{"formula": "orthorhombic CdZn4SSe4", "sg": "Imm2", "xc": "PBEsol", "hole mass (harmonic mean over directions) [m_e]": 0.262}
{"formula": "Mg2Zn4Se3Te3", "sg": "P3m1", "xc": "PBE", "hole mass (harmonic mean over directions) [m_e]": 0.284}